{"compound": "Si(110), with one H on each top Si atom", "system": "etch step (*Si)(*SiH)2SiF + HF(g) + H2O(g) → (*Si)(*SiH)SiF2 + *SiH2 + H2O(g) (HF breaking the Si-Si chain bond, with H2O as the proton's relay), 1.25 nm² cell", "method": "transition-state theory on HSE06-D3(BJ)//r2SCAN+rVV10 with a CCSD(T) cluster correction", "remark": "r2SCAN+rVV10 missed its lab check on barriers; a lower path may exist", "log10(k/s⁻¹) for barrier crossing from the adsorbed state at 25 °C": -25.3, "log10(k/s⁻¹) for barrier crossing from the adsorbed state at 250 °C": -9.7, "log10(k/s⁻¹) for barrier crossing from the adsorbed state at 600 °C": -1.4}
{"compound": "Bi/Sc co-doped CaTiO₃ perovskite (4 Bi replacing Ca and 4 Sc replacing Ti per 8 f.u.)", "system": "one quasi-random cell, stress-free, space group Cc, pseudocubic axes a ≤ b ≤ c, single domain at 0 K and fixed strain", "method": "LDA", "remark": "the same calculation in r2SCAN+rVV10 missed its lab check; the perovskite cell's tilts and polarity may come from its cation order; the cell is polar, so this may be a frozen ferroelectric's response; r2SCAN+rVV10 overestimates undoped CaTiO3's permittivity", "average total (electronic + ionic) dielectric constant": 49.3, "static dielectric constant ε0 in the a direction": 46.0, "static dielectric tensor component εbb": 46.0, "static permittivity parallel to the c axis": 55.9}
{"compound": "amorphous In2O3", "system": "O atom (bonded to 4 In at 2.02 to 2.33 Å), defect-free, quenched sample 5", "method": "r²SCAN", "remark": "such values missed their lab check; a learned potential made the glass; the sign means little, as η is near 1", "¹⁷O quadrupole coupling constant (C_Q) [MHz]": -1.85, "EFG tensor asymmetry": 0.95}
{"compound": "(100) orthorhombic Rh₂Si surface", "space_group": "Pnma, no. 62", "system": "Co2Si-type structure, axes b < a < c, 16.4 Å slab, relaxed in the 1×1 cell, cut between atomic planes 0.72 Å apart, with Rh outermost on both sides, on one of the slab's two faces, for the Si atom 0.51 Å below the outermost atom", "method": "r²SCAN", "outward displacement from the ideal bulk position [Å]": -0.19, "displacement parallel to the surface from the ideal bulk site [Å]": 0.21, "Bader charge [e]": 0.89, "shortest silicon-rhodium distance [Å]": 2.319}
{"compound": "α-cristobalite SiO2(101) with 4.9 single silanols per nm²", "system": "reaction O-SiH(NMe2)2* + OH → O-SiH(NMe2)(NMeCH2)* + H2O (hydrogen abstraction by a radical; following O-H* + SiH(NMe2)3 → O-SiH(NMe2)2* + HNMe2; the grafted Si is bonded to one O of the surface), 1.63 nm² cell", "method": "HSE06-D3(BJ)//r2SCAN+rVV10 with a CCSD(T) cluster correction", "remark": "not checked against measurements; an electron probably moves, or a bond changes, on adsorption; the surface has already gained unpaired spins", "energy change on reactant adsorption (adsorbed minus separated) [eV]": -1.40}
{"compound": "the gas-phase ion-pair formation e⁻ + Al(NMe2)3 → Al(NMe2)2⁻ + NMe2⁺ (rearranged) + e⁻", "method": "PBE0-D3(BJ)//ωB97X-D3(BJ)", "remark": "not checked against measurements", "Eth (thermochemical, 0 K) [eV]": 8.54}
{"compound": "α-Al₂O₃", "system": "calcium dopant on an aluminum site, charge 0, spin 1/2, about C1 symmetry", "method": "r2SCAN on HSE06 geometries", "spin population summed over all Al atoms [electrons]": -0.01, "spin population summed over all Ca atoms [electrons]": 0.01, "spin population summed over all O atoms [electrons]": 1.00}
{"compound": "a-InZnO (In:Zn = 1:5)", "system": "O atom (bonded to 4 Zn; 3.83 Å from the defect) at interstitial H (charge -1; as a hydroxyl; nearest metals Zn at 2.4 Å, Zn at 2.4 Å, Zn at 2.5 Å, Zn at 2.6 Å and Zn at 2.6 Å)", "method": "HSE06 on r2SCAN geometries", "remark": "such values missed their lab check; a learned potential made the glass; it may ionize in a larger cell; metals trap two of the electrons, and in HSE06 such forms are almost never as stable as charge +1; includes a lasting rearrangement of the glass", "¹⁷O quadrupole coupling constant (C_Q) [MHz]": 1.99}